O2ClF (space group Cc) by LDA (remark: doubtful: it includes the strain energy of another functional's geometry) => energy of formation -0.51 eV per atom